Computed values

Formula  Space group  Case  Functional  Remark  Result
GdCoPbSi₂  Fmm2  -  PET-OMat-S (machine-learned potential)  -  shear modulus (Hill average) 30.30 GPa; Young's modulus (Hill average) 81.86 GPa; energy of mixing from GdCoSi3 and GdCoPb3 in the I4mm structure 178.3 meV/atom; Poisson's ratio (Hill average) 0.351; longitudinal speed of sound in a polycrystal 3.987 km/s; transverse speed of sound in a polycrystal 1.910 km/s
Ti₂As  Pnma  (001) slab, 8.1 Å thick film  r2SCAN+SOC  -  work function 4.0 eV
PdNi₂B  Cmcm  Cl_B, 1-in-6 replacement  HSE12s  doubtful: it relaxed to a cell whose proportions differ from the given one's by over 8%  density of states within about 0.4 eV of the Fermi level 0.350 states/eV per atom
Fe₂Al₃  I4/mmm  (001) slab, 14.2 Å thick film  WC  -  work function 3.1 eV
LaY14Zr  P4/mmm  neutral Y vacancy (site 2 of 5), 32-atom cell, from the pure elements  PBEsol  -  defect formation energy 2.0 eV
Ba₂Ca₂PBiO  I4mm  Sr_Ba (6-fold site), 1-in-10 replacement  DD-r2SCANH  -  calculated widest gap near the Fermi level 1.294 eV; calculated gap between filled and empty levels 1.294 eV
TiNb₂  Cmcm  -  SevenNet-0 (machine-learned potential)  doubtful: it relaxed to a cell whose proportions differ from the given one's by over 8%  energy of formation 0.0 eV/atom
LiAg₃Cu₂P₂S₈  C2  -  PET-OMat-S+D3(BJ) (machine-learned potential)  -  shear modulus (Hill average) 18.32 GPa; Young's modulus (Hill average) 50.12 GPa; highest zone-centre vibration of the computed cell 514.4 cm⁻¹; energy of mixing from Ag2CuPS4 and Li2CuPS4 in the Aem2 structure -5.694 meV/atom; Poisson's ratio (Hill average) 0.368; longitudinal speed of sound in a polycrystal 4.528 km/s
VSn₃S₆Se₂  P2/m  In_Sn (site 2 of 3), 1-in-6 replacement  rVV10  -  substitution energy 0.2 eV
Co₈Ga  I4/mmm  Zn_Co (next to 11 Co and 1 Ga), 12.5% Zn doping  MS-PBEl  -  density of states within about 0.4 eV of the Fermi level 0.656 states/eV per atom; spin polarisation near the Fermi level -47.61 %; net spin moment of the cell 10.74 μB; largest spin moment on one atom 1.625 μB
perovskite yttrium scandate  -  Fe_Sc, 12.5% Fe doping  HSE06  -  lattice constant a 5.680 Å; lattice constant b 7.883 Å; lattice constant c 5.395 Å; mean distance from the doped site to its 6 nearest neighbours 2.045 Å; change in volume per atom -0.973 %
MnFe₃N₄  I4̄2m  Cr_Mn, 1-in-4 replacement  PBEsol  -  substitution energy -0.1 eV
Ti3Ru2Cu  P4/mmm  -  PET-OMAD-S (machine-learned potential)  -  lowest optical phonon at the zone centre (negative if imaginary) 100.5 cm⁻¹
Ga2AlAsTe2S  Cm  -  r²SCAN  -  bulk modulus 39 GPa
rubidium pentafluoroantimonate  Cmcm  (001) slab, 6.8 Å thick film  HISS+SOC  -  ionization energy 7.1 eV
cesium dibromoiodide  R3̄m  (112̄0) slab, 9.6 Å thick film  WC  -  calculated smallest direct gap 1.862 eV